First-principles data

Compound; Symmetry; Case; Theory; Mean-field Curie temperature by linear response [K]
cubic TcReBa2O6; Fm-3m; transition: Curie; r2SCAN linear response, mean field; 1337
cubic Fe2SrO4; F-43m; transition: Curie; r2SCAN linear response, mean field; 2014
HfMnSb2; P-3m1; transition: Curie; r2SCAN linear response, mean field; 470
rhombohedral Cr3CuO6; R3; transition: Curie; r2SCAN linear response, mean field; 670
tetragonal FeCoCsO4; I-4; transition: Curie; r2SCAN linear response, mean field; 2413
hexagonal CoMnSi; P-62m; transition: Curie; r2SCAN linear response, mean field; 1523
tetragonal NiMnGe; P4/nmm; transition: Curie; PBE linear response, mean field; 956